Simulation summary

compound & space group & functional & result \\
\hline
Li$_{2}$BC$_{2}$ & I4/mmm & PBEsol & volume 9.5 Å³ per atom \\
Ru$_{3}$Mo$_{5}$ intermetallic & C2/m & PBEsol & mean distance from the Ru site to its 8 nearest neighbours 2.692 Å \\